At the DFT (PBEsol) level, monoclinic Zn4Be2Se2TeS3 [#8] shows a conduction-band effective mass of 0.18 m_0. According to vdW-DF2, tetragonal TlNaS [#129] has a conduction-band effective mass of 0.29 m_0. At the DFT-LDA level, Ba2RhTaO6 [Fm-3m] (remark: doubtful) shows a conduction-band effective mass of 0.42 m_0. According to TASK, MgPO3 [R-3] has a conduction-band effective mass of 0.86 m_0. According to TM, KCdSb [P63/mmc] has a conduction-band effective mass of 0.04 m_0. According to DFT (PBEsol), tetragonal Bi2O2ClI [#99] has a conduction-band effective mass of 0.36 m_0. According to DFT (PBEsol), Ca6ZrS8 [Fm-3m] has a conduction-band effective mass of 0.58 m_0. At the revTPSS level, Li2N3Br [P4/mbm] shows a conduction-band effective mass of 0.60 m_0.